Calculated properties

## monoclinic Mo3S4Te2 [Cm, #8], two-dimensional (2D) nanosheet, 1 layer
PBE+D3(BJ) results
remark: doubtful
EA: 3.35 eV

## NiAs, (11-20) film, about 7 Å thick
DFT (PBEsol) results
electronic DOS in a window of about ±0.2 eV centered on the Fermi energy: 0.630 states/eV per atom

## trigonal In2GaSeS3 [P3m1, #156]
r2SCAN+D3(BJ) results
formation enthalpy: -0.66 eV/atom

## KMgSb [P63mc]
DFT (PBEsol) results
formation enthalpy: -0.38 eV/atom

## monoclinic Ga6As5Bi [Cm, #8], Zn(Ga) (site 2 of 6), 1 in 18
vdW-DF results
remark: doubtful: it includes the strain energy of another functional's geometry
substitution energy E_sub: 0.11 eV

## Ag3Sb [Pmmn], Pb substituting for Ag (site 1 of 2), 16.7% Pb
DFT (PBEsol) results
a-axis lattice constant: 4.584 Å
b-axis lattice constant: 6.880 Å
c-axis length: 5.347 Å
mean dopant–neighbour distance over the 12 closest atoms: 3.296 Å
change in average atomic volume: 13.17 %

## orthorhombic GaAl [Aem2, #39], (100) surface plane, 13.7 Å film
DFT-LDA results
workfunction: 4.16 eV

## triclinic SnSi2GeO8 [P1, #1], v(O)^{×} (site 6 of 8), 24-atom cell, from the pure elements
DFT (PBEsol) results
formation enthalpy: 3.92 eV

## trigonal PdSe [P-3m1, #164], Pd(Se)^{×}, 36-atom cell
DFT (PBEsol) results
average outward displacement of the defect's nearest neighbors: 0.119 Å
largest displacement magnitude among host-lattice atoms: 0.493 Å

## CoCuSi4 [R-3m], As substituting for Si (10-fold site), under +4.5% of biaxial strain in the (0001) plane ({111} on the underlying cubic axes), 1 in 16
DFT (PBEsol) results
electronic DOS in a window of about ±0.4 eV centered on the Fermi energy: 0.340 states/eV per atom

## 2H-TaS2, two-dimensional (2D) nanosheet, 3 layers
AM05 results
electronic DOS in a window of about ±0.2 eV centered on the Fermi energy: 0.730 states/eV per atom

## orthorhombic Hf3ZrO8 [Immm, #71], (010) surface plane, 6.9 Å film
DFT (PBE) results
EA: 3.41 eV

## monoclinic Hf4TiN5 [C2/m, #12], v(N)^{×} (next to 6 Hf), 30-atom cell
DFT (PBEsol) results
electronic DOS in a window of about ±0.4 eV centered on the Fermi energy: 0.361 states/eV per atom

## Ge
r2SCAN+rVV10 results
calculated Eg: 0.34 eV

## MgSnAs2, (11-20)-oriented film, about 9 Å thick (on the ordered crystal's own axes), with Sb for the outermost As
HSE06 hybrid DFT results
calculated lowest direct bandgap: 0.928 eV

## orthorhombic WTiIr2O8 [Immm, #71], (010) surface plane, 9.7 Å film
PBEsol+U results
electronic DOS in a window of about ±0.2 eV centered on the Fermi energy: 0.680 states/eV per atom